Calculated properties

NiMo₇ (P4/mmm, no. 123) | MACE-MPA-0 (machine-learned potential) (remark: without LO-TO splitting) | highest-frequency Γ mode without LO–TO splitting 222 cm-1
Sr₂ScCuO₆ (Fm-3m, no. 225) | MACE-MPA-0 (machine-learned potential) (remark: without LO-TO splitting) | highest-frequency Γ mode without LO–TO splitting 633 cm-1
Co₆VSi₄ (P-6m2, no. 187) | PET-OMat-S (machine-learned potential) (remark: without LO-TO splitting) | highest-frequency Γ mode without LO–TO splitting 466 cm-1
Ge3Si3N8 (R3), +1.5% biaxial strain in the (0001) plane, other dimensions held | GGA-PBEsol (remark: without LO-TO splitting) | highest-frequency Γ mode without LO–TO splitting 871 cm-1
MnIrCoGe (F-43m, no. 216) | HSE06 hybrid DFT (remark: without LO-TO splitting) | highest-frequency Γ mode without LO–TO splitting 260 cm-1
CoPtCu₆ (P-6m2, no. 187) | HSE06 hybrid DFT (remark: without LO-TO splitting) | highest-frequency Γ mode without LO–TO splitting 232 cm-1
ScGeNO₂ (Imma, no. 74) | MACE-MPA-0 (machine-learned potential) (remark: without LO-TO splitting) | highest-frequency Γ mode without LO–TO splitting 707 cm-1
Zn₂SiO₄ (I-42d, no. 122), uniaxial strain ∥ [001]: -2% | GGA-PBEsol (remark: without LO-TO splitting) | highest-frequency Γ mode without LO–TO splitting 916 cm-1